{"compound": "amorphous In-Ga oxide (In:Ga = 1:2)", "system": "In atom (bonded to 5 O; 2.54 Å from the defect) at interstitial H (charge -1; as a hydroxyl; nearest metals In at 2.5 Å, In at 2.5 Å, In at 2.5 Å, Ga at 2.9 Å and Ga at 3.1 Å)", "method": "LAK on r2SCAN geometries", "remark": "such values missed their lab check, which had only other elements; a learned potential made the glass; metals trap two of the electrons, and in HSE06 such forms are almost never as stable as charge +1; includes a lasting rearrangement of the glass", "¹¹⁵In quadrupolar coupling constant C_Q [MHz]": 184}
{"compound": "amorphous In-Zn-O with In:Zn = 1:1", "system": "O atom (bonded to 2 In and 2 Zn; 3.95 Å from the defect) at interstitial H (charge -1; as H on metal; nearest metals Zn at 1.6 Å, In at 2.0 Å, In at 2.7 Å, Zn at 2.7 Å and Zn at 2.8 Å)", "method": "HSE06 on r2SCAN geometries", "remark": "such values missed their lab check; a learned potential made the glass; usually not the lowest form at this charge; includes a lasting rearrangement of the glass", "¹⁷O quadrupolar coupling constant C_Q [MHz]": 2.56}
{"compound": "third intermediate in the aqueous cleavage of the Si-O bond of Si(OSiH3)F2-OSiH3 (a cluster model of SiO2) by acid hydrolysis with H3O⁺", "system": "6 further explicit waters, etchant at 1 mol/L, associative path; at this point: adduct", "method": "ωB97M-V/SMD//B3LYP-D4", "Si(central)–O(leaving) Wiberg index": 0.37, "IAO charge on the central Si atom [e]": 1.98, "partial charge on the leaving oxygen from intrinsic atomic orbital analysis [e]": -0.84}
{"compound": "reaction Ni(iPr-amd)* → Ni(CH3CH(CH3)NC(CH3)NC(CH3)CH3)* + H* on Al-terminated Ni2Al3(10-11)", "system": "iPr-amd: N,N'-diisopropylacetamidinate", "method": "RPBE//rev-vdW-DF2", "remark": "the barrier may be too low, as DFT didn't follow the whole path", "activation energy from the adsorbed reactant [eV]": 1.74}